First-principles data

LuAsO3 (space group P21/m) by DFT-HSE06 → total magnetic moment per atom 0.00 μ_B/atom
K2LaBiTe4 (space group P2/m) by HSE06+D3 → total magnetic moment per atom 0.00 μ_B/atom
monoclinic MnNaO₂ by PBE0 → total magnetic moment per atom 0.00 μ_B/atom
cubic H₄Si (space group I-43m, cubic) by r2SCAN+D3 → total magnetic moment per atom 0.00 μ_B/atom